Simulation summary

Within PBEsol on HSE06 geometries, the tin–vacancy complex (Sn(Zn)–V(Zn)) in zinc(II) oxide (charge +1, spin 1/2, about C1 symmetry, nucleus: Zn with 4 O at 1.97 to 1.98 Å, 3.55 Å from the atom with the most spin) (remark: the isotropic part lacks core polarization) is found to have an isotropic part of the zinc-67 hyperfine coupling of -3.64 MHz and a ⁶⁷Zn anisotropic hyperfine constant b (A∥ = a + 2b) of -0.59 MHz.

Co on Ga's site in InGaZnO4 (space group P2/m) (Ga and Zn ordered in rows, charge +1, spin 3/2, about Cs symmetry, nucleus: Zn with 4 O at 1.97 to 2.01 Å, 3.36 Å from the atom with the most spin, mean of 2 alike) was studied in HSE06 (remark: the ground state is unsure; the isotropic part lacks core polarization), where its isotropic part of the zinc-67 hyperfine coupling equals 1.16 MHz and its ⁶⁷Zn anisotropic hyperfine constant b (A∥ = a + 2b) equals 0.38 MHz.

Zinc at an interstitial site (Zn(i)) in silicon (charge +1, spin 1/2, about Td symmetry, nucleus: Zn with 10 Si at 2.47 to 2.77 Å, part of the defect and with the most spin) was studied in HSE06 (remark: probably depends on the cell's size; the isotropic part lacks core polarization), where its isotropic part of the zinc-67 hyperfine coupling equals 727 MHz and its ⁶⁷Zn anisotropic hyperfine constant b (A∥ = a + 2b) equals 0.00 MHz.